Simulation summary

When N on O's site in PbZrO3 in Pbam (on the 4f site with 2 Zr neighbours at a mean 2.05 Å, in the growth that favours it most, with chemical potentials relative to the elements of -1.03 eV for N and -2.49 eV for O) is calculated with r²SCAN with HSE06 band edges (remark: not checked against measurements), the defect formation energy ΔH$_D$,q (q = +4, E$_F$ = E$_V$) is -0.53 eV, the defect formation energy ΔH$_D$,q (q = +3, E$_F$ = E$_V$) is 0.55 eV, the defect formation energy ΔH$_D$,q (q = +2, E$_F$ = E$_V$) is 1.45 eV, the defect formation energy ΔH$_D$,q (q = 0, E$_F$ = E$_V$) is 3.88 eV, the defect formation energy ΔH$_D$,q (q = -1, E$_F$ = E$_V$) is 4.83 eV and the defect formation energy E^f for a mid-gap Fermi level is 2.91 eV.

When C on O's site in tetragonal BaTiO3 in P4mm (on the 2c site with 2 Ti neighbours at a mean 1.99 Å, in the growth that favours it most, with chemical potentials relative to the elements of 0 eV for C and -4.55 eV for O) is calculated with r²SCAN with HSE06 band edges (remark: the perfect host is probably unstable at 0 K; an unsure finite-size correction; not checked against measurements), the defect formation energy ΔH$_D$,q (q = +6, E$_F$ = E$_V$) is -11.06 eV and the defect formation energy E^f for a mid-gap Fermi level is -1.14 eV.

When the Ag$_{\mathrm{Ga}}$ defect in Ga$_3$AlP$_4$ (gallium aluminum phosphide) in P$\bar{4}$3m, cubic (ordered phase of the alloy, optimal growth conditions for incorporation, chemical potentials of 0 eV (Ag) and -0.97 eV (Ga) relative to their elemental references) is calculated with r²SCAN with HSE06 band edges (remark: not checked against measurements), the defect formation energy ΔH$_D$,q (q = +1, E$_F$ = E$_V$) is 1.98 eV, the defect formation energy ΔH$_D$,q (q = 0, E$_F$ = E$_V$) is 2.09 eV, the defect formation energy ΔH$_D$,q (q = -1, E$_F$ = E$_V$) is 2.72 eV, the defect formation energy ΔH$_D$,q (q = -2, E$_F$ = E$_V$) is 3.87 eV and the defect formation energy E^f for a mid-gap Fermi level is 1.58 eV.

We ran r²SCAN with HSE06 band edges on interstitial Cr in zinc-blende ZnS in F-43m (in the growth that favours it most, with chemical potentials relative to the elements of -0.06 eV for Cr) (remark: a lower state may be missing; not checked against measurements) and found that its defect formation energy ΔH$_D$,q (q = +2, E$_F$ = E$_V$) is -0.58 eV, its defect formation energy ΔH$_D$,q (q = +1, E$_F$ = E$_V$) is 0.34 eV, its defect formation energy ΔH$_D$,q (q = 0, E$_F$ = E$_V$) is 3.57 eV and its defect formation energy E^f for a mid-gap Fermi level is 2.03 eV.

We ran r²SCAN+rVV10 with HSE06 band edges on the Ti$_{\mathrm{Zn}}$ defect in MgZnSe$_2$ (magnesium zinc selenide) in P$\bar{4}$m2, tetragonal (ordered phase of the alloy, optimal growth conditions for incorporation, chemical potentials of -1.02 eV (Ti) and -0.01 eV (Zn) relative to their elemental references) (remark: not checked against measurements) and found that its defect formation energy ΔH$_D$,q (q = +2, E$_F$ = E$_V$) is -1.59 eV, its defect formation energy ΔH$_D$,q (q = +1, E$_F$ = E$_V$) is -0.73 eV, its defect formation energy ΔH$_D$,q (q = 0, E$_F$ = E$_V$) is 1.13 eV, its defect formation energy ΔH$_D$,q (q = -1, E$_F$ = E$_V$) is 4.89 eV and its defect formation energy E^f for a mid-gap Fermi level is 0.74 eV.